Calculated properties

| Formula | Symmetry | measured | Functional | Calculated largest gap near EF [eV] | Calculated occupied-unoccupied gap [eV] |
|---|---|---|---|---|---|
| La2O3 (lanthanum oxide) | R-3c, rhombohedral | La2O3 (P-3m1): band gap = 5.5 eV | r2SCAN+D4 | 4.226 | 4.226 |